HSE06 gives LaV2O6 [C2/m] a calculated energy gap of 0.00 eV. HSE06 gives Pb2CdSn3S6 [C2/m] a calculated energy gap of 0.72 eV. r²SCAN-L gives SnGaH5 [Immm] a calculated energy gap of 0.00 eV. HSE06+D3 predicts that SbTeBr [P3m1] has a calculated energy gap of 1.34 eV.